Computed values

monoclinic gallium oxide, H_{i}–Be_{Ga} center, lowest formation energy configuration for each q by HSE (remark: not checked against measurements) => change in defect formation energy at -1.5% volumetric strain under hydrostatic deformation, charge state 0 -109 meV, change in defect formation energy at +1.5% volumetric strain under hydrostatic deformation, charge state 0 102 meV, formation energy at -2% (001) biaxial strain relative to the unstrained crystal, q = 0 -237 meV, formation energy at +2% (001) biaxial strain relative to the unstrained crystal, q = 0 219 meV, strain-induced shift in formation energy for charge state q = 0, uniaxial stress along [100], ε = -1% -2 meV, strain-induced shift in formation energy for charge state q = 0, uniaxial stress along [100], ε = +1% 2 meV
theta-alumina, N_{O}–Mg_{Al} center, lowest formation energy configuration for each q by HSE (remark: the supercell may bias an open shell's anisotropy; not checked against measurements) => E_f(strained) − E_f(unstrained) for q = +1 at EF = E_VBM, hydrostatic ΔV/V0 = -1.5% 162 meV, E_f(strained) − E_f(unstrained) for q = +1 at EF = E_VBM, hydrostatic ΔV/V0 = +1.5% -166 meV, formation enthalpy change of the defect in charge state +1 with -2% equibiaxial strain in the (001) plane, Fermi energy at the valence-band edge 264 meV, formation enthalpy change of the defect in charge state +1 with +2% equibiaxial strain in the (001) plane, Fermi energy at the valence-band edge -266 meV, formation energy relative to the unstrained crystal at -1% strain under [100] uniaxial stress, charge +1, Fermi energy at the valence band edge -31 meV, formation energy relative to the unstrained crystal at +1% strain under [100] uniaxial stress, charge +1, Fermi energy at the valence band edge 34 meV